{"formula": "Ca₂Cl₈PbSr", "sg": "P2/m", "xc": "r2SCAN shifted to the HSE06 gap + spin-orbit coupling", "onset of direct absorption at 1 per μm [eV]": 4.58, "calculated onset above band gap [eV]": 0.08, "onset of direct absorption at 10 per μm [eV]": 4.64, "direct absorption at 589 nm [per μm]": 0.00, "efficiency of an ideal solar cell 0.5 μm thick by direct absorption [%]": 0.0}
{"formula": "O₈RhSr₄Ta", "sg": "Cmmm", "xc": "r2SCAN shifted to the HSE06 gap", "onset of direct absorption at 1 per μm [eV]": 4.45, "calculated onset above band gap [eV]": 0.94, "onset of direct absorption at 10 per μm [eV]": 4.96, "direct absorption at 589 nm [per μm]": 0.00, "efficiency of an ideal solar cell 0.5 μm thick by direct absorption [%]": 0.0}
{"formula": "La₃Mg₂O₁₄Sb₃", "sg": "R-3m", "xc": "r2SCAN shifted to the HSE06 gap", "onset of direct absorption at 1 per μm [eV]": 4.88, "calculated onset above band gap [eV]": 0.25, "onset of direct absorption at 10 per μm [eV]": 5.64, "direct absorption at 589 nm [per μm]": 0.00, "efficiency of an ideal solar cell 0.5 μm thick by direct absorption [%]": 0.0}
{"formula": "BaBr₆Ga₂", "sg": "R3", "xc": "r2SCAN+rVV10 shifted to the HSE06 gap", "onset of direct absorption at 1 per μm [eV]": 4.22, "calculated onset above band gap [eV]": 0.01, "onset of direct absorption at 10 per μm [eV]": 4.44, "direct absorption at 589 nm [per μm]": 0.00, "efficiency of an ideal solar cell 0.5 μm thick by direct absorption [%]": 0.0}
{"formula": "boron trisulfide (B₂S₃)", "sg": "P2₁/c", "xc": "r2SCAN+rVV10 shifted to the HSE06 gap", "onset of direct absorption at 1 per μm [eV]": 3.55, "calculated onset above band gap [eV]": 0.68, "onset of direct absorption at 10 per μm [eV]": 3.68, "direct absorption at 589 nm [per μm]": 0.00, "efficiency of an ideal solar cell 0.5 μm thick by direct absorption [%]": 0.9}
{"formula": "FeNaO₈P₂", "sg": "P-1", "xc": "r2SCAN+U shifted to the HSE06 gap", "onset of direct absorption at 1 per μm [eV]": 4.09, "calculated onset above band gap [eV]": 0.10, "onset of direct absorption at 10 per μm [eV]": 4.21, "direct absorption at 589 nm [per μm]": 0.00, "efficiency of an ideal solar cell 0.5 μm thick by direct absorption [%]": 0.0}
{"formula": "terbium oxysulfide (Tb₂O₂S)", "sg": "P-3m1", "xc": "r2SCAN shifted to the HSE06 gap", "remark": "4f levels left out", "onset of direct absorption at 1 per μm [eV]": 4.78, "calculated onset above band gap [eV]": 0.72, "onset of direct absorption at 10 per μm [eV]": 5.44, "direct absorption at 589 nm [per μm]": 0.00, "efficiency of an ideal solar cell 0.5 μm thick by direct absorption [%]": 0.0}
{"formula": "CdGa2Cl4", "sg": "Pbam", "xc": "r2SCAN+rVV10 shifted to the HSE06 gap", "onset of direct absorption at 1 per μm [eV]": 3.43, "calculated onset above band gap [eV]": 0.03, "onset of direct absorption at 10 per μm [eV]": 4.19, "direct absorption at 589 nm [per μm]": 0.00, "efficiency of an ideal solar cell 0.5 μm thick by direct absorption [%]": 1.5}
{"formula": "VF₃·2H₂O", "sg": "P2₁/c", "xc": "r2SCAN+U+rVV10 shifted to the HSE06 gap", "onset of direct absorption at 1 per μm [eV]": 5.23, "calculated onset above band gap [eV]": 1.65, "onset of direct absorption at 10 per μm [eV]": 6.44, "direct absorption at 589 nm [per μm]": 0.00, "efficiency of an ideal solar cell 0.5 μm thick by direct absorption [%]": 0.1}
{"formula": "SrPbU2O8", "sg": "R-3m", "xc": "r2SCAN shifted to the HSE06 gap + spin-orbit coupling", "onset of direct absorption at 1 per μm [eV]": 3.12, "calculated onset above band gap [eV]": 0.19, "onset of direct absorption at 10 per μm [eV]": 3.42, "direct absorption at 589 nm [per μm]": 0.00, "efficiency of an ideal solar cell 0.5 μm thick by direct absorption [%]": 3.0}
{"formula": "cadmium pyrovanadate (Cd₂V₂O₇)", "sg": "P-1", "xc": "r2SCAN shifted to the HSE06 gap", "onset of direct absorption at 1 per μm [eV]": 4.20, "calculated onset above band gap [eV]": 0.04, "onset of direct absorption at 10 per μm [eV]": 4.42, "direct absorption at 589 nm [per μm]": 0.00, "efficiency of an ideal solar cell 0.5 μm thick by direct absorption [%]": 0.0}
{"formula": "Ag₂CaF₈Zn", "sg": "P-1", "xc": "r2SCAN shifted to the HSE06 gap", "onset of direct absorption at 1 per μm [eV]": 2.90, "calculated onset above band gap [eV]": 0.04, "onset of direct absorption at 10 per μm [eV]": 3.06, "direct absorption at 589 nm [per μm]": 0.00, "efficiency of an ideal solar cell 0.5 μm thick by direct absorption [%]": 5.7}
{"formula": "C14H9MnO7", "sg": "P-1", "xc": "r2SCAN+rVV10 shifted to the HSE06 gap", "onset of direct absorption at 1 per μm [eV]": 3.74, "calculated onset above band gap [eV]": 0.02, "onset of direct absorption at 10 per μm [eV]": 3.76, "direct absorption at 589 nm [per μm]": 0.00, "efficiency of an ideal solar cell 0.5 μm thick by direct absorption [%]": 0.4}
{"formula": "Ag₃I₆InO₁₈", "sg": "P-1", "xc": "r2SCAN shifted to the HSE06 gap", "onset of direct absorption at 1 per μm [eV]": 3.91, "calculated onset above band gap [eV]": 0.21, "onset of direct absorption at 10 per μm [eV]": 4.41, "direct absorption at 589 nm [per μm]": 0.00, "efficiency of an ideal solar cell 0.5 μm thick by direct absorption [%]": 0.2}
{"formula": "CrO₆RaTe", "sg": "C2", "xc": "r2SCAN shifted to the HSE06 gap", "onset of direct absorption at 1 per μm [eV]": 2.88, "calculated onset above band gap [eV]": 0.02, "onset of direct absorption at 10 per μm [eV]": 4.38, "direct absorption at 589 nm [per μm]": 0.00, "efficiency of an ideal solar cell 0.5 μm thick by direct absorption [%]": 4.1}
{"formula": "C₂F₄O₄P₄S₄", "sg": "P2/c", "xc": "r2SCAN+rVV10 shifted to the HSE06 gap", "onset of direct absorption at 1 per μm [eV]": 5.15, "calculated onset above band gap [eV]": 0.19, "onset of direct absorption at 10 per μm [eV]": 5.21, "direct absorption at 589 nm [per μm]": 0.00, "efficiency of an ideal solar cell 0.5 μm thick by direct absorption [%]": 0.0}
{"formula": "BeGa₂S₄", "sg": "I-4", "xc": "r2SCAN shifted to the HSE06 gap", "onset of direct absorption at 1 per μm [eV]": 3.92, "calculated onset above band gap [eV]": 0.04, "onset of direct absorption at 10 per μm [eV]": 4.50, "direct absorption at 589 nm [per μm]": 0.00, "efficiency of an ideal solar cell 0.5 μm thick by direct absorption [%]": 0.1}
{"formula": "C₆H₅BF₂O₂", "sg": "P2₁/c", "xc": "r2SCAN+rVV10 shifted to the HSE06 gap", "onset of direct absorption at 1 per μm [eV]": 4.58, "calculated onset above band gap [eV]": 0.00, "onset of direct absorption at 10 per μm [eV]": 4.62, "direct absorption at 589 nm [per μm]": 0.00, "efficiency of an ideal solar cell 0.5 μm thick by direct absorption [%]": 0.0}
{"formula": "AsO₅U", "sg": "C2/c", "xc": "r2SCAN+U shifted to the HSE06 gap", "onset of direct absorption at 1 per μm [eV]": 4.96, "calculated onset above band gap [eV]": 1.21, "onset of direct absorption at 10 per μm [eV]": 5.31, "direct absorption at 589 nm [per μm]": 0.00, "efficiency of an ideal solar cell 0.5 μm thick by direct absorption [%]": 0.0}
{"formula": "tetrachloroplumbane (PbCl₄)", "sg": "C2/c", "xc": "r2SCAN+rVV10 shifted to the HSE06 gap", "onset of direct absorption at 1 per μm [eV]": 2.94, "calculated onset above band gap [eV]": 0.01, "onset of direct absorption at 10 per μm [eV]": 3.19, "direct absorption at 589 nm [per μm]": 0.00, "efficiency of an ideal solar cell 0.5 μm thick by direct absorption [%]": 5.2}
{"formula": "BaF₂MoO₅Te", "sg": "P2₁/c", "xc": "r2SCAN shifted to the HSE06 gap", "onset of direct absorption at 1 per μm [eV]": 4.13, "calculated onset above band gap [eV]": 0.23, "onset of direct absorption at 10 per μm [eV]": 4.26, "direct absorption at 589 nm [per μm]": 0.00, "efficiency of an ideal solar cell 0.5 μm thick by direct absorption [%]": 0.0}
{"formula": "TlCdBr3", "sg": "Pnma", "xc": "r2SCAN+rVV10 shifted to the HSE06 gap", "onset of direct absorption at 1 per μm [eV]": 4.19, "calculated onset above band gap [eV]": 0.60, "onset of direct absorption at 10 per μm [eV]": 4.34, "direct absorption at 589 nm [per μm]": 0.00, "efficiency of an ideal solar cell 0.5 μm thick by direct absorption [%]": 0.2}
{"formula": "Ag₂Br₄CsLi", "sg": "I222", "xc": "r2SCAN+rVV10 shifted to the HSE06 gap", "onset of direct absorption at 1 per μm [eV]": 4.07, "calculated onset above band gap [eV]": 1.14, "onset of direct absorption at 10 per μm [eV]": 4.54, "direct absorption at 589 nm [per μm]": 0.00, "efficiency of an ideal solar cell 0.5 μm thick by direct absorption [%]": 0.0}
{"formula": "Mg₇Mn₅O₁₂", "sg": "P3m1", "xc": "r2SCAN+U shifted to the HSE06 gap", "onset of direct absorption at 1 per μm [eV]": 4.43, "calculated onset above band gap [eV]": 0.76, "onset of direct absorption at 10 per μm [eV]": 5.19, "direct absorption at 589 nm [per μm]": 0.00, "efficiency of an ideal solar cell 0.5 μm thick by direct absorption [%]": 0.0}